Computed values

Formula & Symmetry & System & Functional & Remark & Result \\
\hline
LiTaO$_{3}$ & Cmcm & point defect Mo$_\text{Ta}$, substitution level 1/6 & r2SCAN+rVV10 & - & net spin moment of the cell 1 μB; largest spin moment on one atom 0.842 μB \\
Fr$_{2}$GeP$_{2}$ & Ibam & point defect Nb$_\text{Ge}$, 10% Nb doping & PBEsol & - & net spin moment of the cell 1 μB; largest spin moment on one atom 0.388 μB \\
thortveitite-type In$_{2}$Si$_{2}$O$_{7}$ & - & vanadium dopant on an In site, substitution level 1/6 & r2SCAN+rVV10 & - & net spin moment of the cell 2 μB; largest spin moment on one atom 1.667 μB \\
MgSiO$_{3}$ post-perovskite & Cmcm & point defect Re$_\text{Mg}$, 25% Re doping & r2SCAN & - & net spin moment of the cell 1 μB \\
In$_{2}$S$_{3}$ & R$\bar{3}$c & point defect Sb$_\text{S}$, substitution level 1/24 & MS0 & - & net spin moment of the cell 1 μB; largest spin moment on one atom 0.232 μB \\
ilmenite-type ZnGeO3 & R-3 & Au substituting for Ge, 1 in 8 & r2SCAN & - & net spin moment of the cell 1 μB; largest spin moment on one atom 0.370 μB \\
LiO & P4$_{2}$/mnm & point defect H$_\text{i}^{0}$, 32-atom host supercell & AM05 & doubtful & net spin moment of the cell 0.000 μB; largest spin moment on one atom 0.000 μB \\
ScInAl6N8 & P3m1 & neutral Al vacancy (site 3 of 6), 48-atom cell & PBEsol+SOC & - & net spin moment of the cell 2.999 μB; largest spin moment on one atom 0.464 μB; largest orbital moment on one atom, in size 0.003 μB \\
SiO2 & P21/c & B substituting for Si (site 3 of 4), 1 in 16 & TASK & - & net spin moment of the cell 0.999 μB; largest spin moment on one atom 0.336 μB \\
NbVCo$_{2}$Ge$_{2}$ & Pm & point defect Fe$_\text{Co}$ (site 1 of 8), substitution level 1/16 & r2SCAN+rVV10 & - & net spin moment of the cell 1 μB; largest spin moment on one atom 1.202 μB \\
Zn3Se2Te & P3m1 & Bi substituting for Se (site 1 of 4), 1 in 16 & PBEsol & doubtful & net spin moment of the cell 0.362 μB; largest spin moment on one atom 0.068 μB \\
Mg$_{2}$SiO$_{4}$ & Cmc2$_{1}$ & point defect Nb$_\text{Mg}$ (4-fold site), substitution level 1/12 & PBEsol & - & net spin moment of the cell 1.062 μB; largest spin moment on one atom 0.602 μB \\
Al2O3 & Pbcn & Ni substituting for Al, 1 in 16 & LDA+U & - & net spin moment of the cell 1 μB; largest spin moment on one atom 0.877 μB \\
Sc2TaNbO8 & C2 & neutral Sc vacancy (site 1 of 2), 24-atom cell & MGGAC & - & net spin moment of the cell 3 μB; largest spin moment on one atom 0.618 μB \\
Hf5S6Se2Te2 & Cm & V substituting for Hf (next to 4 S, 1 Se and 1 Te), 1 in 10 & vdW-DF2 & doubtful: the moment doesn't fit the electron count, so bands are partly filled on this k-mesh & net spin moment of the cell 2 μB; largest spin moment on one atom 1.735 μB \\
Cs$_{2}$Sb & Pnma & point defect V$_\text{Cs}^{0}$ (11-fold site), 48-atom host supercell & TM & - & net spin moment of the cell 0.993 μB \\